Simulation summary

Task: estimate the r2SCAN+D3(BJ) result for monoclinic C$_4$H$_4$I$_2$ZnN$_2$ in C2/c, no. 15 (on the lattice of C4H4I2HgN2).
Answer: CBM effective mass 2.88 m_e

Q: What does PBEsol give for orthorhombic Cd$_3$ZnS$_3$Se in Amm2, no. 38?
A: The CBM effective mass is 0.10 m_e.

Task: estimate the PBEsol result for monoclinic ordered Ga$_{0.5}$Al$_{0.5}$N in Cm, no. 8 (+1.5% biaxial strain in the (100) plane).
Answer: CBM effective mass 0.23 m_e

Task: estimate the HSEsol result for rhombohedral Ga$_4$B$_3$N$_7$ in R3m, no. 160 (remark: doubtful).
Answer: CBM effective mass 0.48 m_e

Q: What does HSE06 give for monoclinic silver aluminum gallium selenide Ag$_4$AlGa$_3$Se$_8$ in C2, no. 5?
A: The CBM effective mass is 0.13 m_e.

Task: estimate the PBEsol result for rhombohedral lanthanum titanium oxide La$_4$Ti$_3$O$_{12}$ in R$\bar{3}$, no. 148 (-0.8% biaxial strain in the (0001) plane).
Answer: CBM effective mass 1.63 m_e

Q: What does HSEsol give for lithium aluminum selenide in I-42d, no. 122?
A: The CBM effective mass is 0.39 m_e.

Task: estimate the revTPSS result for UCdO4 in R-3m (remark: doubtful).
Answer: CBM effective mass 3.78 m_e

Task: estimate the rev-vdW-DF2 result for As2S3 in P21/m (remark: doubtful).
Answer: CBM effective mass 0.20 m_e

Q: What does r2SCAN give for rhombohedral Ga$_2$B$_2$P$_3$Sb in R3m, no. 160 (+4.5% biaxial strain in the (0001) plane)?
A: The CBM effective mass is 0.17 m_e.

Q: What does PBEsol give for trigonal strontium magnesium copper arsenide Sr$_3$Mg$_2$Cu$_2$As$_4$ in P$\bar{3}$m1, no. 164?
A: The CBM effective mass is 0.63 m_e.

Q: What does HISS give for monoclinic potassium lithium hafnium sulfide K$_2$Li$_2$HfS$_4$ in C2/m, no. 12 (remark: doubtful)?
A: The CBM effective mass is 0.54 m_e.

Task: estimate the LDA result for C10H6Cl2N2S2 in P-1 (at 1 GPa).
Answer: CBM effective mass 0.91 m_e

Q: What does r2SCAN+D3(BJ) give for ZrW2Se8 in P-3m1 (remark: doubtful)?
A: The CBM effective mass is 0.71 m_e.

Task: estimate the r2SCAN result for orthorhombic lanthanum tantalum oxide LaTaO$_4$ in Pbca, no. 61 (-1.2% biaxial strain in the (001) plane).
Answer: CBM effective mass 0.53 m_e

Q: What does r2SCAN+D3(BJ) give for C6H4S4 in P21/c (remark: doubtful)?
A: The CBM effective mass is 1.33 m_e.